Simulation summary

When diethylzinc adsorbed on a full inhibitor layer of aniline (bound by aniline + OH* → C6H6N* + H2O; 4.2 per nm²), less one molecule per cell, on amorphous HfO2 with 6.7 OH per nm² (1.19 nm² cell) is calculated with ωB97M-V//r2SCAN+rVV10 (remark: not checked against measurements; one patch of a glass that a learned potential made), the adsorption energy of the intact molecule, negative when bound is -0.89 eV.